DFT results

1. MoSSe (P3m1), under biaxial strain of -0.5% in the (0001) plane: GFN1-xTB (tight binding) (remark: doubtful: it relaxed to a cell whose proportions differ from the given one's by over 8%) volume 19 Å³ per atom
2. PbFe2O4 (Ama2): DFT (PBE) (remark: not the ground state) largest spin moment on one atom 4.390 μB
3. zinc blende HgTe: rSCAN theoretical band gap 0.0 eV; vs experiment: band gap 0.0 eV (300 K)
4. ordered Ga0.75Al0.25 (I4/mmm), at 16 GPa: DFT (PBE) volume 15 Å³ per atom
5. ordered Al1.5Ga0.5Se3 (R3): MACE-MPA-0+D3(BJ) (machine-learned potential) shear modulus (Hill average) 30.17 GPa, Young's modulus (Hill average) 80.04 GPa, elastic constant C11 126.8 GPa, elastic constant C12 62.34 GPa, elastic constant C13 45.84 GPa, elastic constant C33 131.0 GPa
6. SiGe2C (P-4m2), under uniaxial strain of +1% in the [100] direction: DFT (PBE) density of states within about 0.2 eV of the Fermi level 0.053 states/eV per atom, energy relative to the unstrained cell 0.878 meV/atom, uniaxial stress, positive in tension 1.677 GPa
7. GaInAl2N4 (P2/m): AM05 (remark: doubtful: it includes the strain energy of another functional's geometry) formation energy -0.5 eV per atom
8. InAlPAs (R3m), under biaxial strain of +3% in the (0001) plane: PET-OMat-S (machine-learned potential) lowest optical phonon at the zone centre (negative if imaginary) 68.51 cm⁻¹